Crystal  Symmetry  System  Functional  Remark  Result
InAg$_2$PtSc$_4$  R$\bar{3}$m, No. 166  (01$\bar{1}$2) surface, Ag termination above Sc  DFT (r2SCAN)  -  outer atoms move out from slab middle (Ag) -0.23 Å
Cu3Sn  P63/mmc  dilute Ge solute  DFT (r2SCAN)  it replaces Sn  heat of solution at saturation 0.13 eV; change of volume -6.1 Å³ per solute atom
IrNiSr$_2$Ge$_2$  Ibam, No. 72  -  r2SCAN+rVV10  -  layer spacing in the crystal 8.80 Å; shortest contact between layers 4.45 Å
Ta$_3$AlN$_4$  Pm$\bar{3}$m, No. 221  (111) surface, AlTa$_3$ termination above 4 N  DFT (r2SCAN)  -  work function 4.43 eV
ZnAg$_4$Ca$_5$  P4/mmm, No. 123  (100) surface, 3 Ag (out of Ag$_4$Zn) termination above 5 Ca and, on the other side, AgZn (out of Ag$_4$Zn) termination above 5 Ca  DFT (r2SCAN)  -  mean surface energy 0.85 J/m²; mean tensile surface stress averaged over directions -0.1 N/m
PdBa$_2$O$_2$F$_2$  I4/mmm, No. 139  (103) surface, F termination above Ba and, on the other side, O termination above F  DFT (r2SCAN)  -  mean surface energy 0.72 J/m²; mean tensile surface stress averaged over directions 0.8 N/m
ZrMnSi  Pnma  neutral Si vacancy, Si-rich  DFT (r2SCAN)  -  formation energy 3.84 eV
rutile SnO$_2$  P4$_2$/mnm, No. 136  carbon-for-oxygen substitution  PBE0  -  transition level above valence band (+2/-1) 2.91 eV
diamond cubic Si  -  bismuth at a substitutional site  hybrid DFT (HSE06)  shallow levels aren't counted  highest stable charge 1 e; lowest stable charge 0 e
ScCuBaTe$_3$  Cmcm, No. 63  (001) surface, half a plane of BaCuTe termination above Te, from the bulk band edges  hybrid DFT (HSE06)  -  electron affinity 3.56 eV
Sb$_{1.25}$Bi$_{0.75}$S$_3$  Pnma, No. 62  random solid solution  hybrid DFT (HSE06)  -  gaps to the conduction edge at other points (near k = (0, 0.26, 0)) 2.09 eV; gaps to the conduction edge at other points (near k = (0.33, 0, 0)) 2.27 eV
Ir$_3$Sr$_5$O$_{12}$  P$\bar{6}$2m, No. 189  -  DFT (r2SCAN)  -  volume 13.8 Å³/atom